Q: What does r2SCAN give for ScRuCuGa in F-43m?
A: The volume is 15 Å3/atom.

Q: What does r2SCAN give for thorium tellurite (Th(TeO3)2) in P21/c?
A: The number of electrons in occupied 6d states per Th atom is 1.3, the VBM-referenced center of mass of the occupied Th 6d partial DOS is -3.27 eV, the number of electrons in occupied 5f states per Th atom is 0.6, the VBM-referenced center of mass of the occupied Th 5f partial DOS is -2.10 eV, the number of electrons in occupied 5s states per Te atom is 1.4 and the VBM-referenced center of mass of the occupied Te 5s partial DOS is -7.74 eV.

Q: What does r2SCAN give for Ca6MgPd2 in Immm?
A: The ΔEf is -0.4 eV atom⁻¹.

Task: estimate the r2SCAN result for RbNa4Cu3F12 in Im-3.
Answer: net spin moment 0.1 μ_B/atom

Task: estimate the r2SCAN+rVV10 result for Ca2MgBiSb in Cmc21.
Answer: stiffness matrix element C44 19.3 GPa, stiffness matrix element C55 32.1 GPa and stiffness matrix element C66 35.9 GPa

Task: estimate the r2SCAN result for Tb2InGe2 in P4/mbm.
Answer: unscreened Drude ħω_p 3.60 eV, lowest bare plasma energy over all polarisations 3.40 eV, lowest plasmon energy 14.66 eV, solar absorptivity of the opaque material 45 %, VLT (10 nm film) 21 % and spectral width of the hyperbolic regime 0.00 eV

Task: estimate the r2SCAN result for Li2UHf2S6 in C2/m.
Answer: N(EF) including spin-orbit coupling 0.33 per eV per atom

Task: estimate the r2SCAN+rVV10 result for W3Te4 in R-3.
Answer: stiffness matrix element C15 -8.3 GPa

Task: estimate the r2SCAN+rVV10 result for AlCl5 in Cm.
Answer: electron effective mass m* 1.10 m₀

Task: estimate the r2SCAN result for Y3Mg3CuZnAl in P-6.
Answer: number of electrons in occupied 3p states per Al atom 2.9 and occupied Al 3p band centre relative to EF -1.56 eV

Task: estimate the r2SCAN+rVV10 result for SrAsSe2F in P4/nmm.
Answer: theoretical density 5.16 g/cm³

Q: What does r2SCAN+U give for La2CoAlO6 in R-3?
A: The energy separation ΔE to the next valence band is 0.01 eV.